crystal; space group; method; magnetic moment [μB/atom]
orthorhombic Ca3Cu4Sn4; Immm; r2SCAN; 0.0